Calculated properties

crystal  space group  functional  magnetization M [μB per atom]
Nb2W2Al11  C2/m  DFT-PBE  0.00
LiHgSI  Pna2_1  r2SCAN+rVV10  0.00